DFT results

compound, space group, case, theory, remark, result
WFeCo2, P4/mmm, -, DFT-PBEsol, -, density of states within about 0.4 eV of the Fermi energy 0.982 states/eV per atom
AtCl5La2, "Pm, #6", "neutral chlorine-on-astatine antisite (Cl_At), 32-atom host supercell, chemical potentials taken from the elemental phases", DFT-r2SCAN, -, defect formation enthalpy ΔH_f -1.3 eV
Fe5PtPd4, P4/mmm, "(110) surface, 7.6 Å film", DFT-PBEsol, -, magnetization M 1.7 μB/atom
Ca3Ga2Ge2, Immm, "(100) surface, 10.1 Å film", DFT-PBEsol, -, γ_surf 1.1 J m-2
B2Mo2Ta, "P4/mbm, #127", -, revTPSS, -, density of states within about 0.4 eV of the Fermi energy 0.458 states/eV per atom
CHf2N3Ta2, "P-3m1, #164", "(11-20) face, 6.1 Å thin film", DFT-HSE06, doubtful: it includes the strain energy of another functional's geometry, γ_surf 2.8 J m-2
AuPdZr4, "P4/mmm, #123", "neutral gold-on-palladium antisite (Au_Pd), 24 atoms per supercell", HISS, -, density of states within about 0.4 eV of the Fermi energy 0.492 states/eV per atom
AuO2Pd, "P63/mmc, #194", -, r²SCAN+SOC, -, density of states within about 0.4 eV of the Fermi energy 0.571 states/eV per atom